With HSE06 + spin-orbit coupling, we obtain for Al0.875Ga0.125N/GaN on GaN(0001) a barrier height for electrons going from Al0.875Ga0.125N to GaN of -1.10 eV, a computed band gap of Al0.875Ga0.125N of 4.80 eV and a computed band gap of GaN of 3.22 eV. With HSE06 + spin-orbit coupling, we obtain for In0.1875Ga0.8125P0.5Sb0.5/AlP on GaAs(110) a barrier height for electrons going from In0.1875Ga0.8125P0.5Sb0.5 to AlP of -0.140 eV, a barrier height for holes going from In0.1875Ga0.8125P0.5Sb0.5 to AlP of 1.39 eV, a computed band gap of In0.1875Ga0.8125P0.5Sb0.5 of 0.800 eV and a computed band gap of AlP of 2.05 eV. With HSE06 + spin-orbit coupling, we obtain for the Hg0.0625Zn0.9375Te/MgS heterojunction, (001) orientation, at the in-plane lattice constant of Zn0.52Cd0.48Se a barrier height for electrons going from Hg0.0625Zn0.9375Te to MgS of -0.0194 eV, a barrier height for holes going from Hg0.0625Zn0.9375Te to MgS of 2.50 eV, a computed band gap of Hg0.0625Zn0.9375Te of 1.81 eV and a computed band gap of MgS of 4.29 eV. With HSE06 + spin-orbit coupling, we obtain for the InAs/Al0.75Ga0.25Sb heterojunction, (001) orientation, at the in-plane lattice constant of GaSb a barrier height for electrons going from InAs to Al0.75Ga0.25Sb of 1.39 eV, a barrier height for holes going from InAs to Al0.75Ga0.25Sb of -0.300 eV, a computed band gap of InAs of 0.263 eV and a computed band gap of Al0.75Ga0.25Sb of 1.35 eV. With HSE06 + spin-orbit coupling, we obtain for the In0.4375Ga0.5625As/In0.5625Al0.4375P heterojunction, (001) orientation, at the in-plane lattice constant of In0.375Ga0.625As a barrier height for electrons going from In0.4375Ga0.5625As to In0.5625Al0.4375P of 0.634 eV, a barrier height for holes going from In0.4375Ga0.5625As to In0.5625Al0.4375P of 0.618 eV, a computed band gap of In0.4375Ga0.5625As of 0.723 eV and a computed band gap of In0.5625Al0.4375P of 1.97 eV. Calculations on the GaAs0.375Sb0.625/In0.1875Al0.75Ga0.0625As heterojunction, (001) orientation, at the in-plane lattice constant of InP with HSE06 + spin-orbit coupling yield a barrier height for electrons going from GaAs0.375Sb0.625 to In0.1875Al0.75Ga0.0625As of 0.224 eV, a barrier height for holes going from GaAs0.375Sb0.625 to In0.1875Al0.75Ga0.0625As of 0.844 eV, a computed band gap of GaAs0.375Sb0.625 of 0.648 eV and a computed band gap of In0.1875Al0.75Ga0.0625As of 1.72 eV. Calculations on Si0.125Ge0.875/Si0.75Ge0.25 on Si0.25Ge0.75(001) with HSE06 + spin-orbit coupling yield a barrier height for electrons going from Si0.125Ge0.875 to Si0.75Ge0.25 of -0.556 eV, a barrier height for holes going from Si0.125Ge0.875 to Si0.75Ge0.25 of 0.404 eV, a computed band gap of Si0.125Ge0.875 of 0.856 eV and a computed band gap of Si0.75Ge0.25 of 0.704 eV. With HSE06 + spin-orbit coupling, we obtain for the Ge0.9375Sn0.0625/Si0.3125Ge0.6875 heterojunction, (001) orientation, at the in-plane lattice constant of Si0.375Ge0.625 a barrier height for electrons going from Ge0.9375Sn0.0625 to Si0.3125Ge0.6875 of -0.0112 eV, a barrier height for holes going from Ge0.9375Sn0.0625 to Si0.3125Ge0.6875 of 0.455 eV, a computed band gap of Ge0.9375Sn0.0625 of 0.500 eV and a computed band gap of Si0.3125Ge0.6875 of 0.944 eV. With HSE06 + spin-orbit coupling, we obtain for In0.5Al0.5As/In0.0625Al0.9375As on InP(110) a barrier height for electrons going from In0.5Al0.5As to In0.0625Al0.9375As of 0.291 eV, a barrier height for holes going from In0.5Al0.5As to In0.0625Al0.9375As of 0.0863 eV, a computed band gap of In0.5Al0.5As of 1.42 eV and a computed band gap of In0.0625Al0.9375As of 1.80 eV. Calculations on the La0.5Bi0.5GaO3/La0.5Y0.5GaO3 heterojunction, (001) orientation, at the in-plane lattice constant of La0.5Y0.5GaO3 with a dielectric-dependent hybrid + spin-orbit coupling (remark: this method failed a lab check: barrier for electrons) yield a barrier height for electrons going from La0.5Bi0.5GaO3 to La0.5Y0.5GaO3 of 1.18 eV. With HSE06 + spin-orbit coupling, we obtain for the In0.75Ga0.25As/AlAs0.625Sb0.375 heterojunction, (001) orientation, at the in-plane lattice constant of AlAs0.25Sb0.75 a barrier height for electrons going from In0.75Ga0.25As to AlAs0.625Sb0.375 of 0.972 eV, a barrier height for holes going from In0.75Ga0.25As to AlAs0.625Sb0.375 of 0.0359 eV, a computed band gap of In0.75Ga0.25As of 0.319 eV and a computed band gap of AlAs0.625Sb0.375 of 1.33 eV. With HSE06 + spin-orbit coupling, we obtain for In0.125Ga0.875As/In0.5625Al0.25Ga0.1875P on In0.125Ga0.875As(001) a barrier height for electrons going from In0.125Ga0.875As to In0.5625Al0.25Ga0.1875P of 0.452 eV, a barrier height for holes going from In0.125Ga0.875As to In0.5625Al0.25Ga0.1875P of 0.612 eV, a computed band gap of In0.125Ga0.875As of 1.05 eV and a computed band gap of In0.5625Al0.25Ga0.1875P of 2.12 eV. Calculations on the InAs0.3125P0.6875/In0.6875Al0.3125P heterojunction, (001) orientation, at the in-plane lattice constant of InP with HSE06 + spin-orbit coupling yield a barrier height for electrons going from InAs0.3125P0.6875 to In0.6875Al0.3125P of 0.567 eV, a barrier height for holes going from InAs0.3125P0.6875 to In0.6875Al0.3125P of 0.248 eV, a computed band gap of InAs0.3125P0.6875 of 1.02 eV and a computed band gap of In0.6875Al0.3125P of 1.83 eV. With HSE06 + spin-orbit coupling, we obtain for the Zn0.5Cd0.5Se/Cd0.375Mg0.625S0.3125Se0.6875 heterojunction, (001) orientation, at the in-plane lattice constant of InP a barrier height for electrons going from Zn0.5Cd0.5Se to Cd0.375Mg0.625S0.3125Se0.6875 of 0.405 eV, a barrier height for holes going from Zn0.5Cd0.5Se to Cd0.375Mg0.625S0.3125Se0.6875 of 0.599 eV, a computed band gap of Zn0.5Cd0.5Se of 1.75 eV and a computed band gap of Cd0.375Mg0.625S0.3125Se0.6875 of 2.75 eV. Calculations on In0.4375Ga0.5625As/AlAs0.6875Sb0.3125 on In0.375Al0.625As(001) with HSE06 + spin-orbit coupling yield a barrier height for electrons going from In0.4375Ga0.5625As to AlAs0.6875Sb0.3125 of 0.729 eV, a barrier height for holes going from In0.4375Ga0.5625As to AlAs0.6875Sb0.3125 of 0.150 eV, a computed band gap of In0.4375Ga0.5625As of 0.719 eV and a computed band gap of AlAs0.6875Sb0.3125 of 1.60 eV. With HSE06 + spin-orbit coupling, we obtain for the In0.25Al0.75As0.375P0.625/Zn0.25Cd0.625Mg0.125S heterojunction, (110) orientation, at the in-plane lattice constant of GaAs (remark: this method failed a lab check: barrier for electrons) a barrier height for electrons going from In0.25Al0.75As0.375P0.625 to Zn0.25Cd0.625Mg0.125S of -0.540 eV.